Within r2SCAN+rVV10, cubic NaCl(110) with a β-MoTe2(001) overlayer (remark: this method failed a lab check: work of separation) is found to have a work of interfacial separation of 0.217 J m-2. O3Y2 (R-3c) was studied in an optimally tuned hybrid with spin-orbit coupling, where its computed energy gap equals 6.91 eV. Experiment gives O3Y2 (cubic, Ia-3) a band gap of 5.6 eV. the Mo0.75W0.25Se2/MoSSe vdW heterojunction was studied in r2SCAN+rVV10 with HSE06 band edges (remark: this method failed a lab check: barrier for holes), where its valence band offset ΔEv (positive if lower in the top layer) equals -0.0718 eV. Within HSE06, SrGa12O19 (P63/mmc) is found to have a computed minimum direct band gap of 3.99 eV and a computed electronic band gap Eg with SOC included of 3.99 eV. Within r2SCAN+rVV10, α-GaGeTe(0001) with a tetragonal LaOBr(001) overlayer is found to have a work of interfacial separation of 0.183 J m-2, a d_min (film–substrate) of 3.81 angstrom and an interface dipole of -0.0664 eV. Within r2SCAN+rVV10 with HSE06 band edges, F-43m GaP(110) on Pna21 MgSiN2(010) is found to have a valence band offset ΔEv (positive if lower in the substrate) of 1.70 eV and a conduction band offset ΔEc (positive if lower in the substrate) of -1.68 eV. Within r2SCAN+rVV10, rhombohedral RbHoSe2(0001) with a hexagonal BN(0001) overlayer is found to have a work of interfacial separation of 0.200 J m-2, a d_min (film–substrate) of 3.37 angstrom and an interface dipole of 0.231 eV. Within r2SCAN+rVV10 with HSE06 band edges, the 1L-SnSe/Ga(010) interface (remark: the sheet didn't stay whole; this method failed a lab check: a barrier's change between two contacts, against spectra) is found to have an n-type barrier height of 0.695 eV and a p-type barrier height of 0.850 eV. LaRuGeF (P4/nmm) was studied in r²SCAN, where its compression modulus equals 106 GPa. Within r2SCAN+rVV10, P-3m1 Sb2Te(0001) on C2/m HgCdO2(010) is found to have a d_min (film–substrate) of 2.09 angstrom and an interface dipole of 0.136 eV. Within r2SCAN+rVV10, P63/mmc Ti(0001) on F-43m GaSb(110) is found to have a d_min (film–substrate) of 2.49 angstrom and an interface dipole of 0.484 eV. Within r2SCAN+rVV10, Sb(0001) on HfN(001) (rock salt structure) is found to have a work of separation (WoS) of 1.23 J m-2, a min(W_sep, 2γ_metal) of 0.601 J m-2, a θc of 0 degrees and an interfacial distance of 2.81 angstrom. fcc Pt(110) on top of cubic CdTe(110) was studied in r2SCAN+rVV10 with HSE06 band edges (remark: this method failed a lab check: a barrier's change between two metals on one substrate), where its n-type barrier height equals 0.326 eV and its p-type barrier height equals 0.965 eV. Experimentally, Pt on CdTe has a Schottky barrier for electrons of 0.76 eV (300 K, vacuum cleaved, C-V) and a Schottky barrier for holes of 0.75 eV (p-type). Within DD-r2SCANH, B12BeN2 (C2/c) is found to have an energy by which the lowest direct gap exceeds the band gap with the DD-r2SCANH functional of 0.00 eV. the ZnCdSe (6.25% Zn)/MgSe heterojunction, (001) orientation, at the in-plane lattice constant of MgSe0.6875Te0.3125 was studied in HSE06+SOC, where its conduction band offset ΔEc (positive if lower in the first layer) equals 1.24 eV, its valence band offset ΔEv (positive if lower in the second layer) equals 0.729 eV, its computed energy gap of the first layer equals 1.41 eV and its computed energy gap of the second layer equals 3.38 eV. Within HSE06+SOC, the GaN/In0.125Al0.1875Ga0.6875N heterojunction, (10−10) orientation, at the in-plane lattice constant of GaN is found to have a conduction band offset ΔEc (positive if lower in the first layer) of -0.127 eV, a computed energy gap of the first layer of 3.22 eV and a computed energy gap of the second layer of 3.02 eV. HoNi4Al (Cmmm) was studied in r²SCAN, where its calculated density equals 8.64 g/cc, its E_hull (compound itself excluded from the hull) equals -22 meV per atom and its electronic DOS g(EF) equals 0.48 per eV per atom. Within r²SCAN, BiGaGe7O18 (P42nm) is found to have an E_form of -1.69 eV per atom. Within r2SCAN+rVV10 with HSE06 band edges, Fm-3m CaSe(100) on P-3m1 Ba3MgNb2O9(01-11) is found to have a valence band offset ΔEv (positive if lower in the substrate) of 3.03 eV and a conduction band offset ΔEc (positive if lower in the substrate) of 1.62 eV. Within r2SCAN+rVV10, TaN(10-11) [P-6m2] with an orthorhombic Co2Si(100) overlayer, lattice match 3 is found to have a work of interfacial separation of 5.08 J m-2, a d_min (film–substrate) of 1.90 angstrom and a contact potential across the interface of 0.221 eV. SiC(110) [F-43m] with a cubic AlSb(110) overlayer was studied in r2SCAN+rVV10, where its work of interfacial separation equals 1.73 J m-2, its d_min (film–substrate) equals 2.02 angstrom and its interface dipole equals -0.186 eV. Fd-3m Gd2Ti2O7(110) on Cmc21 BaZnF4(010) was studied in r2SCAN+rVV10, where its work of interfacial separation equals 0.816 J m-2, its d_min (film–substrate) equals 1.97 angstrom and its interface dipole equals -1.01 eV. orthorhombic AlGaN2(010) [wurtzite (10-10)] with a hexagonal Ta2AlC(0001) overlayer was studied in r2SCAN+rVV10 (remark: this method failed a lab check: work of separation), where its work of interfacial separation equals 3.97 J m-2. Within r2SCAN+rVV10, cubic InAs(100) with a L12 HfIr3(100) overlayer is found to have a d_min (film–substrate) of 2.42 angstrom and an interface dipole of -0.493 eV. Within r2SCAN+rVV10, Pnma SrHfO3(101) on P-43m Cu3NbSe4(100) is found to have a d_min (film–substrate) of 1.99 angstrom. antifluorite K2Te(111) with a rhombohedral NiS(11-20) overlayer was studied in r2SCAN+rVV10, where its d_min (film–substrate) equals 3.12 angstrom and its interface dipole equals 2.04 eV. Within r2SCAN+rVV10, monoclinic As2Te3(001) with a X1-La2SiO5(10-1) overlayer is found to have a work of interfacial separation of 0.377 J m-2, a d_min (film–substrate) of 1.93 angstrom and an interface dipole of -0.633 eV. As16B2Be3Ga8GeSi2 (P1) was studied in r²SCAN, where its atomic volume equals 20.1 Å^3/atom. Within r2SCAN+rVV10 with HSE06 band edges, Cmc21 BaZnF4(010) on Pnma LaScO3(001) is found to have a valence band offset ΔEv (positive if lower in the substrate) of -2.67 eV and a conduction band offset ΔEc (positive if lower in the substrate) of -1.34 eV. rock-salt SrPo(100) with a fcc Co(100) overlayer was studied in r2SCAN+rVV10 (remark: this method failed a lab check: work of separation), where its work of interfacial separation equals 1.23 J m-2. a film of cubic LiBr(100) on hexagonal TlInS2(0001) was studied in r2SCAN+rVV10 with HSE06 band edges, where its valence band offset ΔEv (positive if lower in the substrate) equals -2.97 eV and its conduction band offset ΔEc (positive if lower in the substrate) equals 2.38 eV. Within r2SCAN+rVV10 with HSE06 band edges, I4mm BaSrTi2O6(100) [perovskite (110)] on F-43m AlSb(110) is found to have a valence band offset ΔEv (positive if lower in the substrate) of -3.08 eV and a conduction band offset ΔEc (positive if lower in the substrate) of -1.33 eV.